| Formula | Space group | System | Functional | Remark | Surface energy [J/m²] |
|---|---|---|---|---|---|
| Ti2Al | P63/mmc | (10-10) surface, 11.7 Å film | HSE06 | doubtful: it includes the strain energy of another functional's geometry | 2.42 |
| (100) CeNi2Si2 surface | I4/mmm | t_film = 8.0 Å | PBEsol | - | 1.87 |
| (100) TiPt2Zn2 surface | C2/m | t_film = 9.2 Å | HSE06 | doubtful: it includes the strain energy of another functional's geometry | 1.81 |
| (010) TiRu6Al5 surface | Cmmm | t_film = 19.0 Å | optPBE-vdW | doubtful: it includes the strain energy of another functional's geometry | 2.28 |
| (010) ScAu8Ga2 surface | P-1 | t_film = 9.8 Å | PBEsol | - | 1.06 |
| (11-20) Rb2NaMnH6 surface | P-3m1 | t_film = 11.9 Å | r²SCAN | - | 0.28 |
| (110) V2CrCo surface | P4/mmm | t_film = 8.1 Å | r²SCAN | doubtful | 2.84 |
| (11-20) CsFeGaF6 surface | P312 | t_film = 5.4 Å | LDA | doubtful: it includes the strain energy of another functional's geometry | 0.51 |
| (100) CaTaNO2 surface | I4/mcm | t_film = 5.4 Å | r²SCAN+D3(BJ) | - | 1.45 |
| NbMo5 | C2/m | (010) surface, 4.5 Å film | PBEsol | - | 2.99 |
| CaAu2Al | Pnma | (100) surface, 11.2 Å film | r²SCAN | - | 1.20 |
| (100) CaNbBi2O8 surface | Cmmm | t_film = 10.4 Å | r²SCAN | - | 0.69 |
| (101) HfTa4Si3 surface | I4/mcm | t_film = 11.3 Å | PET-OMat-S (machine-learned potential) | - | 1.92 |
| ScPd3Au3 | R-3 | (0001) surface, 9.3 Å film | PET-MAD-S 1.6 (machine-learned potential) | - | 1.16 |
| (110) Ba9Ga4 surface | I4/m | t_film = 9.4 Å | PBEsol | - | 0.57 |
| Ca3IrAl3Si2 | P-62m | (10-10) surface, 11.8 Å film | rev-vdW-DF2 | doubtful: it includes the strain energy of another functional's geometry | 1.18 |